compound; symmetry; case; theory; result
Mg3AlGaSe6; R3m; -; DFT-HSE06; calculated VBM–CBM gap 0.52 eV
Ba3SiSe3SO; Cm, monoclinic; -; DFT-PBEsol; "ε_∞ (isotropic average) 5.277; static refractive index n(0) averaged over directions 2.297"
NbRuMo4; Cmm2, orthorhombic; -; PET-OMAD-S (machine-learned potential); minimum optical phonon frequency ω_min at the Γ point (imaginary modes negative) -80.41 cm-1
Tl2SCl6; Fm-3m; on the lattice of Cs2SCl6; vdW-DF-C09; calculated VBM–CBM gap 1.96 eV